Computed values

Within DFT-PBEsol, a neutral P-on-Pt antisite in Y8Pt3PSe4 in R-3m (32-atom cell) is found to have a density of states within about 0.4 eV of the Fermi level of 0.591 states/eV per atom. A neutral aluminum monovacancy in W5MoAl2 in No. 115 (cell size N_atoms = 32) was studied in BEEF-vdW, where its density of states within about 0.4 eV of the Fermi level equals 0.382 states/eV per atom. Within DFT-r2SCAN, a neutral strontium monovacancy (site 2 of 2) in Sr3NbFe2O9 in No. 164 (cell size N_atoms = 45) is found to have a density of states within about 0.4 eV of the Fermi level of 0.091 states/eV per atom, a spin polarisation near the Fermi level of 43.39 %, a net spin moment of the cell of 25 μB and a largest spin moment on one atom of 3.651 μB. Within DFT-r2SCAN, a magnesium-on-ruthenium substitution in orthorhombic ruthenium diboride (1 out of 8) is found to have a density of states within about 0.4 eV of the Fermi level of 0.240 states/eV per atom. Within rVV10, Pb substituting for As (3-fold site) in As3Se2 in R-3m (1 in 21) is found to have a density of states within about 0.4 eV of the Fermi level of 0.325 states/eV per atom. Within DFT (LDA), AgCuSb in No. 129 is found to have a density of states within about 0.4 eV of the Fermi level of 0.313 states/eV per atom. Within mTASK, the neutral hydrogen interstitial in Mg14NbCu in No. 187 (cell size N_atoms = 48) is found to have a density of states within about 0.4 eV of the Fermi level of 0.372 states/eV per atom. Within DFT-PBEsol, a scandium-on-yttrium substitution (8-fold site) in Y5Ge3O in No. 193 (1 out of 20) is found to have a density of states within about 0.4 eV of the Fermi level of 0.418 states/eV per atom. A neutral La vacancy (site 3 of 3) in Ca3La5Se8 in R-3m (32-atom cell) was studied in mTASK, where its density of states within about 0.4 eV of the Fermi level equals 0.327 states/eV per atom. Within DFT-HSE06, a neutral tin self-interstitial in NiSn2 in No. 225 (cell size N_atoms = 24) (remark: doubtful) is found to have a density of states within about 0.4 eV of the Fermi level of 0.405 states/eV per atom. Within r2SCAN+D3(BJ), WVS3Te in P3m1 is found to have a density of states within about 0.4 eV of the Fermi level of 0.227 states/eV per atom, a spin polarisation near the Fermi level of -30.72 % and a largest spin moment on one atom of 1.015 μB. Within DFT-PBEsol, a neutral Ti-on-Al antisite in TiNbAl2 in P4/mmm (32-atom cell) is found to have a density of states within about 0.4 eV of the Fermi level of 0.667 states/eV per atom. Within r2SCAN+SOC, a neutral palladium monovacancy (next to 3 Lu and 6 Sn) in LuPdSn in No. 157 (cell size N_atoms = 27) is found to have a density of states within about 0.4 eV of the Fermi level of 0.391 states/eV per atom. Mn2CoPd8 in No. 12 was studied in MVS, where its density of states within about 0.4 eV of the Fermi level equals 0.720 states/eV per atom, its spin polarisation near the Fermi level equals -38.75 % and its largest spin moment on one atom equals 4.116 μB. AuAg3 in No. 139 was studied in DFT-HSE06 (remark: doubtful), where its density of states within about 0.4 eV of the Fermi level equals 0.233 states/eV per atom. Ni2AgCu3 in No. 123 was studied in DFT-HSE06, where its density of states within about 0.4 eV of the Fermi level equals 0.456 states/eV per atom. Within BEEF-vdW, Sc5Ti3N8 in R-3m is found to have a density of states within about 0.4 eV of the Fermi level of 0.273 states/eV per atom. Within BEEF-vdW, Cu substituting for Ga in Mg2Zn3Ga4 in Fmmm (1 in 16) is found to have a density of states within about 0.4 eV of the Fermi level of 0.329 states/eV per atom. CaCu2O3 in No. 59 was studied in DFT (LDA), where its density of states within about 0.4 eV of the Fermi level equals 0.287 states/eV per atom. Within DFT-PBEsol, a neutral Al vacancy (12-fold site) in TiIrAl5 in P4/mmm (28-atom cell) is found to have a density of states within about 0.4 eV of the Fermi level of 0.419 states/eV per atom. A zinc-on-aluminum substitution (site 2 of 4) in Hf3NbAl8 in No. 8 (1 out of 24) was studied in WC, where its density of states within about 0.4 eV of the Fermi level equals 0.388 states/eV per atom. Within DFT-r2SCAN, a calcium-on-titanium substitution in Ti2InN in No. 194 (1 out of 16) is found to have a density of states within about 0.4 eV of the Fermi level of 0.490 states/eV per atom. Within rVV10, a bismuth-on-tin substitution (site 2 of 2) in Sn3Te4 in No. 166 (1 out of 12) is found to have a density of states within about 0.4 eV of the Fermi level of 0.540 states/eV per atom. An antimony-on-phosphorus substitution (6-fold site) in SrHfP2 in No. 160 (1 out of 14) was studied in DFT-r2SCAN, where its density of states within about 0.4 eV of the Fermi level equals 0.144 states/eV per atom. An arsenic-on-germanium substitution in Ta3GeN in No. 63 (1 out of 6) was studied in HISS, where its density of states within about 0.4 eV of the Fermi level equals 0.306 states/eV per atom. A neutral vanadium self-interstitial in VPd4Ni3Ge4 in No. 38 (cell size N_atoms = 36) was studied in DFT-PBEsol, where its density of states within about 0.4 eV of the Fermi level equals 0.608 states/eV per atom, its spin polarisation near the Fermi level equals -0.87 %, its net spin moment of the cell equals 0.623 μB and its largest spin moment on one atom equals 0.203 μB. Within DFT-PBEsol, ZnInPO in No. 26 is found to have a density of states within about 0.4 eV of the Fermi level of 0.104 states/eV per atom. Mg14MnBi in No. 187 was studied in DFT-HSE06, where its density of states within about 0.4 eV of the Fermi level equals 0.380 states/eV per atom, its spin polarisation near the Fermi level equals -13.49 % and its largest spin moment on one atom equals 4.648 μB. A vanadium-on-chromium substitution in Mo2CrMn3 in No. 166 (1 out of 4) was studied in optPBE-vdW, where its density of states within about 0.4 eV of the Fermi level equals 1.370 states/eV per atom. A neutral strontium monovacancy in Sr2AuZn4Al3 in No. 115 (cell size N_atoms = 40) was studied in DFT-r2SCAN, where its density of states within about 0.4 eV of the Fermi level equals 0.388 states/eV per atom. A cadmium-on-magnesium substitution (next to 12 Mg) in Mg3Sc2Ru in No. 123 (1 out of 27) was studied in r2SCAN+rVV10, where its density of states within about 0.4 eV of the Fermi level equals 0.415 states/eV per atom. Sc3Hf5P8 in No. 166 was studied in TPSS, where its density of states within about 0.4 eV of the Fermi level equals 0.345 states/eV per atom.